Crystal & System & Method & Remark & Quadrupole coupling C_Q of ⁷¹Ga [MHz] & Field-gradient asymmetry η \\
\hline
amorphous Ga-Zn oxide (Ga:Zn = 2:1) & Ga atom (with a share of the trapped electrons; neighbours O at 1.87, 1.90 and 1.93 Å; nearest metal Ga at 2.46 Å; 3.48 Å from the defect) at an O vacancy holding one H (charge -1; as H on metal; the missing O was bonded to 2 Ga and 1 Zn; nearest metals Ga at 1.6 Å, Zn at 1.8 Å, Ga at 3.1 Å, Zn at 3.4 Å and Ga at 3.5 Å) & DFT (r2SCAN) & such values missed their lab check; a learned potential made the glass; metals trap two of the electrons & -24.5 & 0.76 \\
amorphous gallium zinc oxide with an atomic Ga:Zn ratio of 5:1 & Ga atom (bonded to 4 O; 2.87 Å from the defect) at an O vacancy holding two H (charge +2; as one H on metal and a hydroxyl; the missing O was bonded to 2 Ga and 1 Zn; nearest metals Ga at 1.8 Å, Ga at 2.1 Å, Zn at 2.5 Å, Ga at 2.9 Å and Ga at 3.1 Å) & DFT (r2SCAN) & such values missed their lab check; a learned potential made the glass & 12.9 & 0.47 \\
amorphous Ga2O3 & Ga atom (bonded to 4 O; to 5 O without the defect; 2.30 Å from the defect) at an O vacancy with one H 3.0 Å away (charge -1; as H on metal; the missing O was bonded to 3 Ga; the metals nearest to the vacant site are Ga at 1.5 Å, Ga at 1.8 Å, Ga at 2.3 Å, Ga at 3.2 Å and Ga at 3.5 Å) & DFT (r2SCAN) & such values missed their lab check; a learned potential made the glass; metals trap two of the electrons & 39.6 & 0.31 \\
amorphous Ga-Zn oxide (Ga:Zn = 1:2) & Ga atom (bonded to 4 O; 3.05 Å from the defect) at an O vacancy (charge +2; the missing O was bonded to 1 Ga and 3 Zn; nearest metals Zn at 2.5 Å, Zn at 2.7 Å, Zn at 2.8 Å, Zn at 2.9 Å and Ga at 3.0 Å) & DFT (r2SCAN) & such values missed their lab check; a learned potential made the glass; includes a lasting rearrangement of the glass & 18.0 & 0.43 \\